* Mg-Ag-Pd-Zn compound MgAgPdZn [Pmmm, orthorhombic]: LDA density of electronic states g(E) within roughly 0.4 eV on either side of the Fermi level 0.343 states/eV per atom
* tungsten titanium carbide (WTiC<sub>2</sub>) [Pmm2, orthorhombic]: PBEsol density of electronic states g(E) within roughly 0.4 eV on either side of the Fermi level 0.765 states/eV per atom
* Ru-Ir-Co compound RuIr<sub>2</sub>Co<sub>2</sub>, thin (0001)-oriented layer, thickness ≈ 10 Å, indices referred to the ordered cell, Cu substituted for the outermost Ir: HSE06 density of electronic states g(E) within roughly 0.2 eV on either side of the Fermi level 0.330 states/eV per atom, DOS spin polarization near E<sub>F</sub> -15.01 %, highest spin moment of any atom 2.095 μB
* Ga<sub>3</sub>AlP<sub>3</sub>Sb [Amm2, orthorhombic], Ti-on-Al substitution, 1-in-4 replacement: r2SCAN substitution energy 0.80 eV
* cesium rubidium technetium oxide (Cs<sub>2</sub>RbTcO<sub>4</sub>) [I-42m, tetragonal]: rSCAN theoretical E<sub>g</sub> 1.06 eV
* Ba-Hg compound BaHg<sub>2</sub> [Imma, orthorhombic], neutral missing Ba atom, simulation box of 24 atoms: r2SCAN+SOC density of electronic states g(E) within roughly 0.4 eV on either side of the Fermi level 0.721 states/eV per atom
* Rh-Pt-Pd-Ga compound RhPtPd<sub>2</sub>Ga<sub>2</sub> [Pmc2<sub>1</sub>, orthorhombic]: PBEsol bulk elastic modulus 202 GPa
* NbPt3 [Pmmn], (100) surface, 4.6 Å film: HSE06 (remark: doubtful: it includes the strain energy of another functional's geometry) surface energy γ 1.98 J m-2
* Eu<sub>2</sub>CN<sub>2</sub>Cl<sub>2</sub>(100) slab [C2/m, monoclinic], film 9.4 angstroms in thickness: r2SCAN ionisation energy 1.75 eV
* sodium silver chloride (Na<sub>2</sub>AgCl<sub>3</sub>) [Immm, orthorhombic], (001) surface plane, film 11.7 angstroms in thickness: HSE06 ionisation energy 6.11 eV
* Sc-Hf-Ga compound ScHfGa<sub>6</sub> [P4/mmm, tetragonal], neutral missing Sc atom, vs. pure elements, 32 atoms/cell: r2SCAN (remark: doubtful) defect formation enthalpy ΔH<sub>f</sub> 2.28 eV
* Pt-Pd-Ni compound Pt<sub>2</sub>Pd<sub>2</sub>Ni<sub>5</sub> [C2/m, monoclinic]: AM05 theoretical E<sub>g</sub> 0.00 eV
* Ta3NbV [C2/m]: LDA density of electronic states g(E) within roughly 0.2 eV on either side of the Fermi level 1.455 states/eV per atom
* BaGaSbF(101) slab [P4/nmm, tetragonal], film 8.3 angstroms in thickness: optB88-vdW (remark: doubtful: it includes the strain energy of another functional's geometry) surface energy γ 0.42 J m-2
* Sb2SSeTe [Cm], sheet, 1 layer: HSE06+D3 cleavage energy E<sub>cl</sub> 0.24 J m-2
* TiTa4Mo5 [P4/mmm], (110) surface, 6.8 Å film: PBEsol surface energy γ 2.93 J m-2
* Cu2GaAsSe4 [I-42m]: N12-SX theoretical smallest direct gap 1.086 eV
* vanadium zinc nitride (V<sub>2</sub>ZnN) [R-3m, rhombohedral], neutral missing Zn atom, vs. pure elements, 28 atoms/cell: PBEsol defect formation enthalpy ΔH<sub>f</sub> 2.07 eV
* ordered ZnSe<sub>0.5</sub>Te<sub>0.5</sub> [P3m1, trigonal], neutral Te antisite on the Zn site (next to 3 Se and 1 Te), simulation box of 36 atoms: HSE06 avg. 1NN radial relaxation around the defect (+ outward, − inward) 0.296 Å, greatest distance moved by any host atom 0.332 Å
* rubidium cadmium tin telluride (Rb<sub>2</sub>CdSnTe<sub>4</sub>) [I-42m, tetragonal]: HSE06 lattice constant a 8.982 Å, length of lattice vector c 7.487 Å, density 5.016 g/cm3, average nearest-neighbour interatomic distance 3.028 Å, average nearest-neighbor distance around Rb (CN = 10) 3.816 Å
* strontium tin oxide (Sr<sub>2</sub>Sn<sub>3</sub>O<sub>8</sub>) [C2/m, monoclinic], P-on-O substitution (site 2 of 3), 1-in-16 replacement: SCAN+rVV10 net magnetic moment of the simulation cell (spin only) 1 μB, highest spin moment of any atom 0.366 μB
* vacancy-ordered double perovskite Rb2SnCl6 [Fm-3m], Ba substituting for Rb, 1 in 8: r2SCAN (remark: doubtful: it includes the strain energy of another functional's geometry) substitution energy -1.43 eV
* hafnium iridium boride (Hf<sub>2</sub>Ir<sub>6</sub>B) [Fm-3m, cubic]: MACE-MPA-0 (machine-learned potential) formation enthalpy -0.88 eV/atom
* BaMg2PtAu [I4mm], (100) surface, 8.7 Å film: r2SCAN density of electronic states g(E) within roughly 0.2 eV on either side of the Fermi level 0.401 states/eV per atom